{"formula": "Y2ScAlO6", "sg": "R-3", "case": "(11-20) surface, 5.5 Å film", "xc": "DFT (r2SCAN)", "IP [eV]": 6.29}
{"formula": "cubic CuCo2Nb", "sg": "Fm-3m, cubic", "case": "(110) surface, 4.1 Å thick film", "xc": "vdW-DF2", "calculated band-gap energy [eV]": 0.00}
{"formula": "Ti3GeN", "sg": "Cmcm", "case": "neutral N interstitial, 30-atom cell", "xc": "DFT (r2SCAN)", "max. displacement of host atoms [Å]": 0.429}
{"formula": "rhombohedral Bi2CdK2Rb2", "sg": "R-3m, rhombohedral", "xc": "DFT (r2SCAN)", "cell parameter a [Å]": 6.308, "cell parameter along the c axis [Å]": 30.09}
{"formula": "monoclinic Ti2Zr2Hf3N7", "sg": "C2/m, monoclinic", "case": "(100) surface, 9.8 Å thick film", "xc": "hybrid DFT (HSE06)", "remark": "doubtful: it includes the strain energy of another functional's geometry", "surface energy per unit area [J m-2]": 2.06}
{"formula": "orthorhombic ordered FeCoPd2As0.5P1.5", "sg": "Fmm2, orthorhombic", "xc": "BLYP", "electronic density of states near the Fermi level (within about 0.4 eV) [states/eV per atom]": 0.658}
{"formula": "Au14AgAl", "sg": "P4/mmm", "case": "neutral Au vacancy (site 1 of 5), 32-atom cell, from the pure elements", "xc": "SevenNet-0 (machine-learned potential)", "energy of formation [eV]": 0.27}
{"formula": "trigonal Al6Cu3Ru", "sg": "P3m1, trigonal", "case": "Pb_{Al} center (site 1 of 6), sublattice concentration 1/18", "xc": "hybrid DFT (HSE06)", "remark": "doubtful: it includes the strain energy of another functional's geometry", "ΔE_sub [eV]": 1.57}
{"formula": "Ruddlesden–Popper Sn2Ba3O7", "case": "Cr_{Sn} center, sublattice concentration 1/4", "xc": "DFT-PBEsol", "ΔE_sub [eV]": -0.17}
{"formula": "tetragonal AgAuCa6", "sg": "I4/mmm, tetragonal", "case": "(100) surface, 5.2 Å thick film", "xc": "DFT-PBEsol", "electronic density of states near the Fermi level (within about 0.2 eV) [states/eV per atom]": 1.054}
{"formula": "monoclinic ordered In0.2Ga0.2Al0.6As", "sg": "Cm, monoclinic", "case": "(010) surface, 6.1 Å thick film", "xc": "hybrid DFT (HSE06)", "calculated band-gap energy [eV]": 0.96}
{"formula": "tetragonal Rh5FeTi2B2", "sg": "P4/mbm, tetragonal", "case": "neutral V_{Ti} center, 40-atom supercell, referenced to the pure elements", "xc": "PET-OMat-S (machine-learned potential)", "energy of formation [eV]": 2.71}
{"formula": "Ra2IrNiO6", "sg": "Fm-3m", "case": "Cu substituting for Ni, 1 in 4", "xc": "DFT (r2SCAN)", "remark": "doubtful: the moment doesn't fit the electron count, so bands are partly filled on this k-mesh", "net μ_spin per cell [μB]": 18.81, "maximum spin magnetic moment on a single atom [μB]": 1.750}
{"formula": "HfTiSe2Te2", "sg": "P-3m1", "case": "neutral Te vacancy, 54-atom cell", "xc": "rVV10", "electronic density of states near the Fermi level (within about 0.4 eV) [states/eV per atom]": 0.581}
{"formula": "CdHgZn2S4", "sg": "I-4", "case": "neutral Hg-on-Cd antisite, 32-atom cell", "xc": "DFT (LDA)", "calculated largest spacing between adjacent energy levels near the Fermi level [eV]": 0.885, "calculated electronic gap between occupied and empty levels [eV]": 0.885}
{"formula": "AgAu2InSb2", "sg": "P-4m2", "xc": "GAM", "electronic density of states near the Fermi level (within about 0.4 eV) [states/eV per atom]": 0.371}